Computed values

formula	space group	functional	remark	result	experiment
(NH4)2MgF4	P21/c	r²SCAN+rVV10	-	K/G 2.20; vl 6.37 km/s; speed of sound (transverse waves) 3.39 km/s; average sound speed v_avg 3.79 km/s; Debye temp. 580 K; amorphous limit of the lattice thermal conductivity 1.9 W m⁻¹ K⁻¹	-
AuCuBa2O4	P4/mmm, No. 123	HSE06	-	calculated band gap in one spin channel 1.08 eV	-
SnGa2Sb	I-42d, No. 122	r²SCAN+rVV10	-	density of states at the Fermi energy 0.52 per eV per atom	-
MnCo2Al4	R-3m	r²SCAN	-	σ_abs/V for a small spherical nanoparticle in water at λ = 400–700 nm 17 μm²/μm³; σ_abs/V for a small spherical nanoparticle in water at λ = 700–1350 nm 6.4 μm²/μm³	-
Bi2NbZr8	C2/m, No. 12	r²SCAN	-	incompressibility 98 GPa	-
AlFeMgO4	P4_122, No. 91	HSE06	-	largest absolute integrated magnetization in any Fe atomic sphere 3.88 Bohr magnetons; largest absolute integrated magnetization in any O atomic sphere 0.15 Bohr magnetons	-
GaZn2RhSc4	R-3m, No. 166	r²SCAN	-	ΔHf -0.6 eV/atom	-
YCeO2S	P3m1, No. 156	r²SCAN	-	NN Y–O separation 2.27 Å; NN Ce–O separation 2.35 Å; NN Y–S separation 2.91 Å	-
Pt2CoZr6	Amm2, No. 38	r²SCAN	-	main component Vzz of the EFG tensor at Co 5.60 ×10²¹ V/m²; EFG asymmetry parameter η at the Co site 0.86; Co quadrupolar coupling magnitude 56.9 MHz; position of the highest-frequency peak in the cobalt NQR spectrum 11.2 MHz	-
Ba4Ga5	P63/mmc	r²SCAN	-	electron occupation of the 5p subshell per barium atom 5.9; barycentre of the filled part of the Ba 5p band referenced to the Fermi energy -14.37 eV; electron occupation of the 4s subshell per gallium atom 1.3; barycentre of the filled part of the Ga 4s band referenced to the Fermi energy -5.98 eV; electron occupation of the 4p subshell per gallium atom 2.6; barycentre of the filled part of the Ga 4p band referenced to the Fermi energy -2.49 eV	-
Co(BC4N4)2·2H2O	C2	r²SCAN+rVV10	-	ρ 1.62 g/cm³	-
Nb2AuS4	P3m1, No. 156	r²SCAN+rVV10	-	density of states at the Fermi energy 0.38 per eV per atom	-
Bi2Pd2Ba	P2_1/m, No. 11	r²SCAN+rVV10	-	(ρλ)_max (worst transport axis) 47.5 ×10⁻¹⁶ Ω m²	-
SrHfO3 (strontium hafnate)	P4mm, No. 99	r²SCAN	-	ΔHf -3.6 eV/atom	SrHfO3 (Pnma): formation enthalpy -426.26 kcal/mol (298 K)
CuZr4Hf	P4/mmm, No. 123	r²SCAN	-	real dielectric function ε1(633 nm) -7.0; imaginary permittivity ε″ at 633 nm 18	-
TlErGeBr6	P312	r²SCAN+rVV10	-	average volume per atom 34 Å³/atom	-
Ti4Y2O11	C2/c, No. 15	r²SCAN	-	elastic constant C46 0.9 GPa	-
NbTa4Hf	P-3m1, No. 164	r²SCAN	-	Nb quadrupolar coupling magnitude 22.0 MHz; position of the highest-frequency peak in the niobium NQR spectrum 3.66 MHz	-
YLaGeS	R3m, No. 160	HSE06	-	calculated Eg 0.0 eV	-
C14H10N8S2	P-1, No. 2	r²SCAN+rVV10	-	density-of-states mass of conduction electrons 7.2 m_e; CB effective density of states at room temperature 4.9e+20 cm^-3; energy distance from the lowest conduction band to the next 0.12 eV; hole effective mass mh* 7.0 m_e; hole DOS effective mass 6.1 m_e; valence-band effective DOS at room temperature 3.8e+20 cm^-3	-
Hf3Mn2Cu	P4/mmm	r²SCAN	-	imaginary part of the interband dielectric function at 0.5 eV 70; imaginary part of the interband dielectric function at 0.75 eV 42; imaginary part of the interband dielectric function at 1 eV 26; imaginary part of the interband dielectric function at 1.25 eV 17; imaginary part of the interband dielectric function at 1.5 eV 14; imaginary part of the interband dielectric function at 2 eV 11	-
CsNa2LiCl4	Cmcm	r²SCAN+rVV10	-	main component Vzz of the EFG tensor at Cs 4.98 ×10²¹ V/m²; EFG asymmetry parameter η at the Cs site 0.53; Cs quadrupolar coupling magnitude 0.413 MHz; position of the highest-frequency peak in the cesium NQR spectrum 0.086 MHz; main component Vzz of the EFG tensor at Na 0.24 ×10²¹ V/m²; EFG asymmetry parameter η at the Na site 0.12	-
Sr2Mg3Zn4	Cmce	r²SCAN	-	avg. Bader charge (Sr) 1.26 e; avg. Bader charge (Mg) 1.19 e; avg. Bader charge (Zn) -1.52 e	-
C8H12Br4CuN6	P2_1/c, No. 14	r²SCAN+rVV10	-	density-of-states mass of conduction electrons 11 m_e; CB effective density of states at room temperature 9.2e+20 cm^-3; spacing of the two lowest conduction bands in the spin channel of the CBM 0.00 eV; hole effective mass mh* 15 m_e; hole DOS effective mass 9.6 m_e; valence-band effective DOS at room temperature 7.5e+20 cm^-3	-
V4FeCoO12	P1, No. 1	r²SCAN+U	-	NN V–O separation 1.64 Å; NN Co–O separation 2.03 Å; NN Fe–O separation 2.04 Å	-
NbBaNaSe4	P2_1/m, No. 11	r²SCAN+rVV10 shifted to the HSE06 gap	-	calculated offset of the absorption onset above the band gap 0.30 eV; absorption threshold for vertical transitions at α = 10 μm⁻¹ 2.74 eV; absorption coefficient at 589 nm from direct transitions 0.00 per μm; ideal solar cell efficiency η (thickness L = 0.5 μm, direct absorption) 11.1 %	-
CuLa4Te3	Cmmm, No. 65	r²SCAN+rVV10	-	electron occupation of the 5s subshell per tellurium atom 1.6; barycentre of the filled part of the Te 5s band referenced to the Fermi energy -11.92 eV; electron occupation of the 5p subshell per tellurium atom 4.3; barycentre of the filled part of the Te 5p band referenced to the Fermi energy -3.68 eV	-
Y4C2BiSb	P-6m2	r²SCAN	-	σ_abs/V for a small spherical nanoparticle in water at λ = 400–700 nm 24 μm²/μm³; σ_abs/V for a small spherical nanoparticle in water at λ = 700–1350 nm 6.0 μm²/μm³	-
AuBi2Se2	P2_1/m, No. 11	r²SCAN+rVV10	-	elastic constant C11 112 GPa; elastic constant C12 25.2 GPa; elastic constant C13 26.0 GPa; elastic constant C22 60.1 GPa; elastic constant C23 26.0 GPa; elastic constant C33 48.0 GPa	-
CuRh5Y6	Cmmm, No. 65	r²SCAN	-	electron occupation of the 4d subshell per yttrium atom 2.0; barycentre of the filled part of the Y 4d band referenced to the Fermi energy -2.48 eV; electron occupation of the 4d subshell per rhodium atom 8.4; barycentre of the filled part of the Rh 4d band referenced to the Fermi energy -2.47 eV; electron occupation of the 3d subshell per copper atom 9.7; barycentre of the filled part of the Cu 3d band referenced to the Fermi energy -3.27 eV	-
Pt4SiB	C2/m, No. 12	r²SCAN	metallic, and in good metals electrons carry most of the heat	K/G 4.18; vl 4.46 km/s; speed of sound (transverse waves) 1.90 km/s; average sound speed v_avg 2.14 km/s; Debye temp. 264 K; amorphous limit of the lattice thermal conductivity 0.78 W m⁻¹ K⁻¹	-
PrSBr	P2_1/c, No. 14	r²SCAN+rVV10	-	ΔHf -2.3 eV/atom	-